We ran CCSD(T)//ωB97X-D3(BJ) on the vapor-phase conversion of NiCl2 into NiH(CH3)Cl2 via CH4 oxidative addition (remark: the same calculation in ωB97M-V missed its lab check on activation energies; its basis overbinds saddles with such heavy atoms, so the barrier is probably too low) and found that its enthalpy of activation at 298 K (triplet pathway, from separated reactants) is 248.3 kJ/mol.
We ran r2SCAN-D4//ωB97X-D3(BJ) on the gas-phase ligand exchange WO2Cl2 + SiH2I2 → WO2ClI + SiH2ClI (remark: not checked against measurements) and found that its enthalpy barrier at 298 K with respect to the free reactants on the singlet potential energy surface is 92.2 kJ/mol.
When the gas-phase silylation Sc(Me-amd)Cp2 + SiH4 → Sc(Me-amd)(SiH3)Cp + CpH (Me-amd: N,N'-dimethylacetamidinate) is calculated with r2SCAN-D4//ωB97X-D3(BJ) (remark: not checked against measurements; the saddle lies below the separated products), the enthalpy barrier at 298 K with respect to the free reactants on the singlet potential energy surface is 155.9 kJ/mol.
We ran PBE0-D3(BJ)//ωB97X-D3(BJ) on the gas-phase oxidative addition NbHCp2 + CH3OH → NbH2(CH3O)Cp2 (remark: the same calculation in ωB97M-V missed its lab check on activation energies) and found that its enthalpy barrier at 298 K with respect to the free reactants on the singlet potential energy surface is 18.0 kJ/mol.
We ran ωB97M-V//ωB97X-D3(BJ) on the gas-phase OA reaction Pt(CH3)2(cod) + N2H4 ⟶ Pt(CH3)2(NH2)2(cod) (cod: 1,5-cyclooctadiene) (remark: this method missed its lab check on activation energies; spin-contaminated) and found that its enthalpy barrier at 298 K with respect to the free reactants on the singlet potential energy surface is 270.5 kJ/mol.
We ran PW6B95-D3(BJ)//ωB97X-D3(BJ) on the gas-phase formation of Nb(OH)3Cl2 and HCl from Nb(OH)2Cl3 and H2O by protonolysis (remark: the same calculation in ωB97M-V missed its lab check on activation energies) and found that its enthalpy barrier at 298 K with respect to the free reactants on the singlet potential energy surface is 8.6 kJ/mol.
We ran r2SCAN-D4//ωB97X-D3(BJ) on the gas-phase protolysis SnCl2 + HI → SnClI + HCl (remark: the same calculation in ωB97M-V missed its lab check on activation energies; the saddle lies below the separated products) and found that its enthalpy barrier at 298 K with respect to the free reactants on the singlet potential energy surface is -30.1 kJ/mol.
When AlH(CH3)2 + CF3 → Al(CH3)2 + CHF3 (abstraction, gas phase) is calculated with r2SCAN-D4//ωB97X-D3(BJ) (remark: the same calculation in ωB97M-V missed its lab check on activation energies), the enthalpic barrier at 298 K from infinitely separated reactants along the doublet reaction path is -10.6 kJ/mol.
We ran r2SCAN-D4//ωB97X-D3(BJ) on the gas-phase ligand exchange Ti(CH3)2Cp2 + AlCl3 → Ti(CH3)Cp2Cl + Al(CH3)Cl2 (remark: not checked against measurements; the saddle lies below the separated products) and found that its enthalpy barrier at 298 K with respect to the free reactants on the singlet potential energy surface is -62.8 kJ/mol.
When the gas-phase oxidative addition Rh(hfac)(CO)2 + H2O → RhH(hfac)(OH)(CO)2 (hfac: hexafluoroacetylacetonate) is calculated with PW6B95-D3(BJ)//ωB97X-D3(BJ) (remark: the same calculation in ωB97M-V missed its lab check on activation energies), the enthalpy barrier at 298 K with respect to the free reactants on the singlet potential energy surface is 185.8 kJ/mol.
We ran PBE0-D3(BJ)//ωB97X-D3(BJ) on the vapor-phase conversion of Ru(CO)4 into RuH(SH)(CO)4 via H2S oxidative addition (remark: the same calculation in ωB97M-V missed its lab check on activation energies) and found that its enthalpy barrier at 298 K with respect to the free reactants on the singlet potential energy surface is -33.2 kJ/mol.
When the gas-phase protolysis Pt(CH2CHCH2)2 + CH3CH2OH → Pt(CH2CHCH2)(CH3CH2O) + CH3CHCH2 is calculated with PW6B95-D3(BJ)//ωB97X-D3(BJ) (remark: the same calculation in ωB97M-V missed its lab check on activation energies), the enthalpy barrier at 298 K with respect to the free reactants on the singlet potential energy surface is 62.4 kJ/mol.
We ran PBE0-D3(BJ)//ωB97X-D3(BJ) on the gas-phase reaction Hf(CH3O)(MeCp)2(CH3) + SiH(NH2)3 → HfH(CH3O)(MeCp)(CH3) + Si(NH2)3(cyclo[C(CH3)CHCHCHCH]) (second reactant: a molecular model of a hydride on nitride; surface modeled: silicon nitride) (remark: not checked against measurements; the saddle lies below the separated products; another of the model's groups binds in the highest saddle, which may lie too low) and found that its enthalpy barrier at 298 K with respect to the free reactants on the singlet potential energy surface is 147.3 kJ/mol.
When the gas-phase abstraction Mo((CH3)3CN)2Cl2 + CH3 → Mo(CH3C(CH2)(CH3)N)((CH3)3CN)Cl2 + CH4 is calculated with ωB97M-V//ωB97X-D3(BJ) (remark: this method missed its lab check on activation energies), the enthalpic barrier at 298 K from infinitely separated reactants along the doublet reaction path is 50.4 kJ/mol.
When the gas-phase formation of Ru(NH2NH)Cl3 and HCl from RuCl4 and N2H4 by protonolysis is calculated with PW6B95-D3(BJ)//ωB97X-D3(BJ) (remark: the same calculation in ωB97M-V missed its lab check on activation energies; a ground state's spin is unsure; spin-contaminated), the enthalpy barrier at 298 K with respect to the free reactants on the singlet potential energy surface is -57.7 kJ/mol.
When the gas-phase abstraction Co(Me-amd)2 + H → Co(CH3NC(CH3)NCH2)(Me-amd) + H2 (Me-amd: N,N'-dimethylacetamidinate) is calculated with ωB97M-V//ωB97X-D3(BJ) (remark: this method missed its lab check on activation energies; spin-contaminated; part of the path wasn't followed, so the barrier may be higher), the enthalpy of activation at 298 K (triplet pathway, from separated reactants) is -11.8 kJ/mol.